Simulation summary

| Compound | Symmetry | Case | Theory | Remark | Result |
|---|---|---|---|---|---|
| MnFe2Ni | P4mm | (110) surface, 3.4 Å film | MEAM (force field) | - | surface energy 2.02 J/m² |
| orthorhombic Ti2CoNiSi2 | Pmc21 | - | MACE-MPA-0 (machine-learned potential) | - | formation energy -0.85 eV per atom |
| Ba3Sn8Bi | P3m1 | Pb substituting for Sn (next to 6 Sn), 12.5% Pb | HISS | - | density of states within about 0.4 eV of the Fermi level 0.411 states/eV per atom |
| C49 hafnium digermanide | - | (110) facet, 11.0 Å film | HSE06 | doubtful: it includes the strain energy of another functional's geometry | surface energy 1.62 J/m² |
| TiCoGe2 | P4/nmm | - | PET-OMat-S (machine-learned potential) | - | volume 14.7 Å³ per atom |
| MnPdTe4 | C2/m | - | r2SCAN | - | net magnetic moment 0.54 μB per atom |
| L12 CrPt3 | Pm-3m | nickel substituting for platinum (NiPt), 1 in 24 | PBEsol | - | density of states within about 0.4 eV of the Fermi level 1.080 states/eV per atom; spin polarisation near the Fermi level 61.47 %; net spin moment of the cell 20.49 μB; largest spin moment on one atom 2.743 μB |
| Mg2Zn2S3Te | Cm | - | HSE06 | - | shortest distance between two atoms 2.361 Å |
| monoclinic La4BiP2Te | P2/m | - | r²SCAN+SOC | - | density of states within about 0.4 eV of the Fermi level 0.344 states/eV per atom |
| monoclinic BaAs2P | C2/m | (001) facet, 4.5 Å film | HSEsol | - | calculated smallest direct gap 0.784 eV |
| triclinic In2Ga5P2As5 | P1 | aluminum substituting for indium (AlIn) (next to 4 As), 1 in 4 | r2SCAN | - | substitution energy -0.57 eV |
| tetragonal La4HfAs5 | I4 | (100) facet, 14.1 Å film | PBEsol | - | work function 3.36 eV |